Computed values

gas-phase reaction BMe2(CF3) → BMe2 + CF3; a collision-limit estimate on CCSD(T)//PBE0-D3(BJ) (remark: not checked against measurements); log10 of an upper bound on the high-pressure rate constant in s⁻¹ (200 °C) -29.2; log10 of an upper bound on the high-pressure rate constant in s⁻¹ (300 °C) -20.7; log10 of an upper bound on the high-pressure rate constant in s⁻¹ (400 °C) -14.7